- tetragonal Ti3Rh2 intermetallic in P4/mmm, #123: DFT-r2SCAN Ti 3d PDOS at EF (states/eV/Ti atom) 0.96, Rh 4d PDOS at EF (states/eV/Rh atom) 0.59
- orthorhombic FeSO4·2H2O in Pccn, #56: DFT-HSE06 calculated Eg 4.27 eV
- monoclinic yttrium magnesium carbide Y8MgC4 in C2/m, #12: DFT-r2SCAN average Bader volume of Y 20.2 Å^3, average Bader volume of Mg 45.6 Å^3, average Bader volume of C 22.0 Å^3
- monoclinic lanthanum tungsten oxide La2W3O12 in C2/c, #15: r²SCAN shifted to the HSE06 gap n (E ∥ b, λ = 589 nm) 1.99, refractive index at 589 nm nearly normal to the bc plane 2.02, refractive index n for 589 nm light polarised at 9° to the c axis 2.05